First-principles data

r²SCAN on r²SCAN+rVV10 geometries predicts that the adsorbed product of the step O-H* + O-AlMeCl* → (O)2AlCl* + CH4 (earlier: AlMe2Cl monomer binds at O-H and loses Me as CH4) on hydroxyl-terminated α-Al2O3(0001) at a bridging OH coverage of 15.3 nm⁻² (adsorbed at a surface density of 0.73 × 10¹⁴ per cm²) (remark: the product may have lower forms) has a shift of the vacuum level by the adsorbate (relative to the adsorbate-free surface) of 0.79 eV.
r²SCAN on r²SCAN+rVV10 geometries predicts that intact adsorbed tBuCOOH on α-cristobalite SiO2(101) surface with 4.9 single silanol groups per nm² (adsorbed at a surface density of 0.61 × 10¹⁴ per cm²) has a shift of the vacuum level by the adsorbate (relative to the adsorbate-free surface) of -0.34 eV.
r²SCAN on r²SCAN+rVV10 geometries predicts that reacted EtSH (split into C2H5S (on Zn) and H (on O)) on InGaZnO4 (amorphous, bare surface) (adsorbed at a surface density of 0.86 × 10¹⁴ per cm²) (remark: one small patch, and a learned potential made the glass; other products may be lower) has a shift of the vacuum level by the adsorbate (relative to the adsorbate-free surface) of -0.89 eV.
r²SCAN on r²SCAN+rVV10 geometries gives reacted Cl2 (split into 2 × Cl (on Si)) on Si(111):H with a single H on every topmost Si atom (adsorbed at a surface density of 0.87 × 10¹⁴ per cm²) (remark: other products may be lower) a shift of the vacuum level by the adsorbate (relative to the adsorbate-free surface) of 0.33 eV.
r²SCAN on r²SCAN+rVV10 geometries predicts that reacted SiMe3Cl (split into C3H9Si (on O) and Cl (on Hf)) on surface-hydroxylated m-HfO2(-111) (2.3 OH_t and 2.3 OH_br per nm²) (adsorbed at a surface density of 0.76 × 10¹⁴ per cm²) (remark: other products may be lower) has a shift of the vacuum level by the adsorbate (relative to the adsorbate-free surface) of -0.33 eV.
r²SCAN on r²SCAN+rVV10 geometries predicts that intact adsorbed pyridine on bare monoclinic ZrO2(-111) (coverage 0.75 per nm²) has a shift of the vacuum level by the adsorbate (relative to the adsorbate-free surface) of -1.04 eV.
r²SCAN on r²SCAN+rVV10 geometries gives intact adsorbed SiF4 on amorphous Si3N4 with 4.3 NH2 and 4.3 NH per nm² (coverage 0.86 per nm²) (remark: one small patch, and a learned potential made the glass; the surface is metastable, as it has a lower form; at best metastable, as a reacted form is lower) a shift of the vacuum level by the adsorbate (relative to the adsorbate-free surface) of 0.97 eV.
r²SCAN on r²SCAN+rVV10 geometries gives the adsorbed product of the step Hf(NEtMe)4 → Hf(NEtMe)3* + NEtMe* on clean (100) surface of germanium with p(2×2) ordering of buckled dimers (adsorbed at a surface density of 0.78 × 10¹⁴ per cm²) (remark: the product may have lower forms) a shift of the vacuum level by the adsorbate (relative to the adsorbate-free surface) of -1.43 eV.
r²SCAN on r²SCAN+rVV10 geometries predicts that reacted tBuCOOH (turned into C5H11O2 (with H from the slab, on Si)) on Si0.5Ge0.5(100)-(2×1) slab whose dimer atoms each carry one H (adsorbed at a surface density of 0.82 × 10¹⁴ per cm²) (remark: one random arrangement of the alloy; other products may be lower) has a shift of the vacuum level by the adsorbate (relative to the adsorbate-free surface) of -0.30 eV.
r²SCAN on r²SCAN+rVV10 geometries gives reacted acetic acid (split into C2H3O2 (with no bond to the surface) and H (on N)) on AlN(0001), with NH2 on three in four of the top Al atoms and NH3 on the rest (coverage 1.00 per nm²) (remark: the slab has an unscreened polarization field; other products may be lower) a shift of the vacuum level by the adsorbate (relative to the adsorbate-free surface) of 0.85 eV.
r²SCAN on r²SCAN+rVV10 geometries predicts that reacted acetic acid (split into C2H3O2 (on In) and H (on O)) on bare bixbyite In2O3(111) (coverage 0.56 per nm²) (remark: other products may be lower) has a shift of the vacuum level by the adsorbate (relative to the adsorbate-free surface) of -0.46 eV.
r²SCAN on r²SCAN+rVV10 geometries gives reacted HCl (split into Cl (on Ga) and H (on As)) on bare GaAs(110) (coverage 0.74 per nm²) (remark: other products may be lower) a shift of the vacuum level by the adsorbate (relative to the adsorbate-free surface) of 0.27 eV.
r²SCAN on r²SCAN+rVV10 geometries predicts that reacted F2 (split into F (on P) and F (on In)) on bare InP(110) surface (adsorbed at a surface density of 0.68 × 10¹⁴ per cm²) (remark: other products may be lower) has a shift of the vacuum level by the adsorbate (relative to the adsorbate-free surface) of 0.40 eV.
r²SCAN on r²SCAN+rVV10 geometries gives reacted acetylacetone (enol) (split into C5H7O2 (on Mg) and H (on O)) on bare MgO(100) surface (adsorbed at a surface density of 0.71 × 10¹⁴ per cm²) (remark: other products may be lower) a shift of the vacuum level by the adsorbate (relative to the adsorbate-free surface) of 0.10 eV.
r²SCAN on r²SCAN+rVV10 geometries predicts that reacted HfCp(NMe2)3 (turned into C11H24HfN3 (with H from the slab, on O)) on hydroxylated anatase TiO2(001) slab with 4.7 terminally bound OH per nm² of surface (adsorbed at a surface density of 0.78 × 10¹⁴ per cm²) (remark: the real surface's full reconstruction is left out; other products may be lower) has a shift of the vacuum level by the adsorbate (relative to the adsorbate-free surface) of -0.67 eV.